DFT results

formula & space group & case & functional & remark & m$_e$* [m_0] \\
\hline
Pb$_3$O$_4$ & No. 55 & at 6 GPa & PBEsol & - & 0.54 \\
ZrS3 & Cmcm & at 1.5 GPa & rev-vdW-DF2 & - & 0.75 \\
CO$_2$ & No. 60 & at 1.5 GPa & r2SCAN+D3(BJ) & - & 0.72 \\
C4Br6 & R-3m & at 4.5 GPa & HSE06+D3 & - & 0.97 \\
C$_{11}$H$_{17}$NO$_3$ & No. 1 & +0.75% [001] uniaxial strain & r2SCAN+D3(BJ) & doubtful & 4.85 \\
Si5GeN8 & Cc & - & PBEsol & - & 0.51 \\
B3 BeTe & - & +1.2% [110] uniaxial strain & r2SCAN & - & 0.37 \\
C$_4$H$_3$N$_3$ & No. 7 & +4.5% [001] uniaxial strain & rVV10 & doubtful & 3.01 \\
C$_2$Br$_3$N & No. 14 & at 1.5 GPa & rVV10 & - & 1.77 \\
CaB$_2$F$_8$ & No. 164 & - & r2SCAN+rVV10 & - & 0.77 \\
Xe & Fm-3m & - & PBEsol+D3 & - & 0.36 \\
LiCdPS4 & I-4 & - & TPSS & - & 1.71 \\
oxammite (C$_2$H$_{10}$N$_2$O$_5$) & - & at 4 GPa & TASK & - & 2.00 \\
RhTeCl & No. 12 & shear strain of +3.6% between the [001] and [010] directions & rev-vdW-DF2 & - & 0.42 \\
kesterite-type Cu$_2$ZnSnS$_4$ & - & at 16 GPa & r2SCAN & - & 0.17 \\
La2CCl2 & P-3m1 & on the lattice of Gd2CCl2 & r2SCAN+SOC & - & 0.44 \\
NbSeSH & R3m & -4.5% uniaxial strain along [11-20], other dimensions held & r2SCAN+D3(BJ) & doubtful & 0.62 \\
CsBe$_4$As$_3$ & No. 123 & +3% strain along [001], no Poisson relaxation & GLLB-SC & - & 0.39 \\
CsNaInBi & No. 160 & - & BEEF-vdW & - & 0.34 \\
ScCsSe2O8 & P-3m1 & - & HSE06 & - & 0.61 \\
In$_2$Ga$_5$P$_7$ & No. 160 & +3% [0001] uniaxial strain & PBEsol & - & 0.08 \\
ordered GaSi$_{0.5}$Ge$_{0.5}$O$_3$ & No. 157 & - & LDA & - & 0.31 \\
C32H22Br2O2 & P-1 & - & r2SCAN+D3(BJ) & doubtful & 3.10 \\
Ga2Al3AsSb4 & Cm & +2% uniaxial strain along [010] & PBEsol & - & 0.05 \\